Computed values

| formula | system | functional | remark | result |
|---|---|---|---|---|
| solute Mn atom at the [1-10] symmetric tilt CSL boundary Σ27(115) in fcc Cu | solute coverage of one atom per 1.00 nm² | r2SCAN | not checked against measurements | surface segregation energy from a substitutional site in bulk Cu, solute at its most stable site on either fracture surface (negative if bound) -0.26 eV |
| Sn at the coincidence interface of Cu(111) with Ti-terminated TiN(111) | one solute atom per 0.66 nm², matched at 4:3 surface cells, rotated by 30°, TiN strained by -2.4% and -2.4% | r2SCAN | not checked against measurements; an idealized interface, with no sites tried inside the TiN; the conductor would break within itself first | free-surface segregation energy of a solute from a substitutional site in bulk Cu to the TiN fracture surface (negative if bound) -1.43 eV |
| In at the Cu(111)/Ta-terminated rock-salt TaN(111) coincidence interface | area per solute 0.72 nm², supercell with 13:9 surface cells, rotation angle 13.9°, in-plane strains in TaN of -2.3% and -2.3% | r2SCAN | not checked against measurements; an idealized interface, with no sites tried inside the TaN; the partner has distorted; the conductor would break within itself first | free-surface segregation energy of a solute from a substitutional site in bulk Cu to the TaN fracture surface (negative if bound) -1.14 eV |
| interfacial Cr in the Cu(111)/Si3N4(0001) coincidence interface (beta polymorph of Si3N4) | area per solute 0.50 nm², supercell with 9:1 surface cells, rotation angle 0°, in-plane strains in Si3N4 of -0.3% and -0.3% | r2SCAN | not checked against measurements; an idealized interface, with no sites tried inside the Si3N4; the conductor would break within itself first; the fracture surfaces are metastable; includes a transfer of charge that parted faces wouldn't have | free-surface segregation energy of a solute from a substitutional site in bulk Cu to the Si3N4 fracture surface (negative if bound) -0.99 eV |